Within r2SCAN, Sn4B2O11 in P2/c is found to have a net magnetic moment μ of 0.0 μB per atom.
A neutral V_Ge center in NaGeB3O7 in Pna21 (germanium chemical potential at its upper limit) was studied in r2SCAN, where its formation energy E_f equals 8.6 eV.
Within r2SCAN+rVV10, K6MgTa2(PO4)6 in R-3 is found to have a ρ of 3.34 g/cm3, an energy relative to the most stable decomposition products of 8 meV/atom and an atomization energy per atom of 5.57 eV atom⁻¹.
Within r2SCAN, Hf2Ta5Fe6 in R-3m is found to have a ρ of 13.39 g/cm3, an energy relative to the most stable decomposition products of 55 meV/atom, an atomization energy per atom of 6.29 eV atom⁻¹ and a density of states at the Fermi energy of 0.77 per eV per atom.
Within r2SCAN, MnHf2O5(110) surface in Cmcm is found to have a γ_surf of 1.0 J/m^2.
Cu2Zn2Ge3I12 in P-1 was studied in r2SCAN+rVV10, where its ΔH_f equals -0.4 eV atom⁻¹.
Pd5S in I4/m was studied in r2SCAN, where its ρ equals 9.94 g/cm3, its energy relative to the most stable decomposition products equals 60 meV/atom, its atomization energy per atom equals 4.03 eV atom⁻¹ and its density of states at the Fermi energy equals 0.47 per eV per atom.
Sc6TaTe7I7 in P3 was studied in r2SCAN+D4, where its K_0 equals 21 GPa.
Ce2Ta2C3(0001) surface in R-3m was studied in r2SCAN, where its WF equals 3.5 eV.
Within r2SCAN, YAu4 in I4/m is found to have a K_0 of 124 GPa.
Within r2SCAN, Sr2YAlO5(121) surface in Imma is found to have a γ_surf of 1.1 J/m^2.
YZr3N4(10-12) surface in P63mc was studied in r2SCAN, where its γ_surf equals 2.0 J/m^2.
Within HSE06+D3, CdCl2·H2O in C2/m is found to have a calculated energy band gap of 1.5 eV.
Within r2SCAN, Nd4Si2O7Te2Se in I41/amd is found to have a ΔH_f of -2.9 eV atom⁻¹.
Ti5C4N in I4/m was studied in r2SCAN, where its net magnetic moment μ equals 0.0 μB per atom.
Within r2SCAN, Li25Zr12CN23 in Cm is found to have a volume per atom of 10 Å3/atom.
Within optB86b-vdW, ordered Rb0.25K0.75CuSe in P-3m1 is found to have a ρ of 4.38 g/cm3 and an energy relative to the most stable decomposition products of 6 meV/atom.
Within r2SCAN, CaEu2Ag2 in P4/mbm is found to have a ΔH_f of -0.3 eV atom⁻¹.
HgScO2(11-2) surface in P2/m was studied in r2SCAN, where its ionization potential (IP) equals 5.7 eV.
Within r2SCAN, Mg9Ga2O12 in C2/m (without spin polarization) is found to have a ΔH_f of -2.7 eV atom⁻¹.
Within r2SCAN, CaLu2HfSe6 in C2/m is found to have a G of 27 GPa and a Young's modulus of 66 GPa.
Within HSEsol, Y2Ni2O7 in Fd-3m is found to have a ΔH_f of -2.2 eV atom⁻¹.
Within rev-vdW-DF2, PbS3 in P-421m is found to have a ρ of 5.70 g/cm3 and an energy relative to the most stable decomposition products of 75 meV/atom.
Within r2SCAN, Ti4NiGa10Ge(001) surface in I4/mmm (without spin polarization) is found to have a γ_surf of 1.0 J/m^2.